formula, space group, case, method, remark, formation energy [eV]
Hf3Sn2S3Se7, P3m1, "neutral S vacancy (site 2 of 3), 45-atom cell, from the pure elements", SevenNet-0+D3(BJ) (machine-learned potential), -, 3.65
Nb4Ta4CN3, No. 156, "V_N^{0} (site 2 of 3), relative to the pure elements, supercell of 48 atoms", HSE06, doubtful: it includes the strain energy of another functional's geometry, 3.28
Cr2GaKO8, No. 12, "V_O^{0} (site 1 of 3), relative to the pure elements, supercell of 36 atoms", r2SCAN, doubtful, 3.68
Al8NiY2, No. 123, "Ni_Al^{0} (site 3 of 3), relative to the pure elements, supercell of 33 atoms", MACE-MPA-0 (machine-learned potential), -, 0.39
ZnPt4SrSb, No. 2, "V_Zn^{0}, relative to the pure elements, supercell of 42 atoms", PET-OMat-S (machine-learned potential), -, 1.31
CoRh2IrO8, No. 65, "V_O^{0} (next to 1 Co and 2 Rh), relative to the pure elements, supercell of 24 atoms", LDA, doubtful: it includes the strain energy of another functional's geometry, 3.22
ordered Mg0.5Zn0.5Rh2Ga, No. 123, "Rh_Zn^{0}, relative to the pure elements, supercell of 32 atoms", rev-vdW-DF2, doubtful: it includes the strain energy of another functional's geometry, 1.77
antimony trisulfide, -, "V_S^{0} (3-fold site) in a sheet, supercell size: 30 atoms, chemical potential limit: Sb-rich", PBEsol, -, 1.01
Mo4Ta, No. 139, "O_i^{0}, supercell size: 25 atoms, chemical potential limit: Ta-rich", SOGGA, doubtful: it includes the strain energy of another functional's geometry, -0.95
PtRhFe4, No. 216, "Fe_Pt^{0}, relative to the pure elements, supercell of 24 atoms", SOGGA11, doubtful: it includes the strain energy of another functional's geometry, 0.83
Sr2PdPt3Sb4, P-4m2, "neutral Pd-on-Sb antisite (site 3 of 3), 30-atom cell, from the pure elements", LDA, doubtful: it includes the strain energy of another functional's geometry, 2.14
ordered Cd0.25Hg0.5Zn0.25Te, No. 115, "Cd_Zn^{0}, relative to the pure elements, supercell of 32 atoms", r2SCAN, -, -0.05